DFT results

When an ordered monolayer of the thiol C6H6S (R-SH → RS* + ½ H2, R = phenyl) on (111) face of bare copper (4.55 molecules/nm², 2 per cell) is calculated with BEEF-vdW on rev-vdW-DF2 geometries (remark: this kind of calculation missed its lab check; without the metal adatoms that real thiolates bind; such changes were mostly too negative), the ΔΦ is -1.11 eV.
When an ordered monolayer of the thiol C8H18S (R-SH → RS* + ½ H2, R = octyl) on (110) face of bare tantalum (3.72 molecules/nm², 2 per cell) is calculated with BEEF-vdW on rev-vdW-DF2 geometries (remark: this kind of calculation missed its lab check; such changes were mostly too negative), the ΔΦ is -2.05 eV.
When an ordered monolayer of the thiol C10H5F17S (R-SH → RS* + H*, R = 1H,1H,2H,2H-perfluorodecyl, H* on a surface anion) on pristine (1̄11) facet of monoclinic-phase HfO₂ (2.29 molecules/nm², 1 per cell) is calculated with BEEF-vdW on rev-vdW-DF2 geometries (remark: this kind of calculation missed its lab check; such changes were mostly too negative), the work function shift relative to the uncoated surface, from the vacuum potential step in the absence of band bending is -0.32 eV.
We ran rev-vdW-DF2 on an ordered monolayer of the phosphonic acid C4H11O3P (R-PO(OH)2 → RPO3H* + ½ H2, R = butyl) on (110) face of bare molybdenum (4.09 molecules/nm², 2 per cell) (remark: this kind of calculation missed its lab check; such changes were mostly too negative) and found that its ΔΦ is -2.62 eV.
We ran rev-vdW-DF2 on an ordered monolayer of the sulfonic acid C8H18O3S (R-SO3H → RSO3* + ½ H2, R = octyl) on (0001) face of bare cobalt (3.81 molecules/nm², 1 per cell) (remark: this kind of calculation missed its lab check; such changes were mostly too negative) and found that its ΔΦ is -0.54 eV.
When an ordered monolayer of the carboxylic acid C11H5F17O2 (R-COOH → RCOO* + H*, R = 1H,1H,2H,2H-perfluorodecyl, H* on a surface anion) on bare monoclinic WO3(001) (3.69 molecules per nm², 2 per cell) is calculated with rev-vdW-DF2 (remark: this kind of calculation missed its lab check; such changes were mostly too negative; protons moved, so the layer isn't quite the equation's product), the work function shift relative to the uncoated surface, from the vacuum potential step in the absence of band bending is -0.62 eV.
When an ordered monolayer of the phosphonic acid C4H11O3P (R-PO(OH)2 → RPO3H* + H*, R = butyl, H* on a surface anion) on bare wurtzite ZnO(10-10) (3.98 molecules/nm², 2 per cell) is calculated with r²SCAN+rVV10 on rev-vdW-DF2 geometries (remark: this kind of calculation missed its lab check; such changes were mostly too negative; a proton has passed between the heads, so the equation gives their average form), the work function shift relative to the uncoated surface, from the vacuum potential step in the absence of band bending is -0.19 eV.
When an ordered monolayer of the thiol C8H18S (R-SH → RS* + ½ H2, R = octyl) on (0001) face of bare ruthenium (3.97 molecules/nm², 1 per cell) is calculated with r²SCAN+rVV10 on rev-vdW-DF2 geometries (remark: this kind of calculation missed its lab check; such changes were mostly too negative), the ΔΦ is -2.16 eV.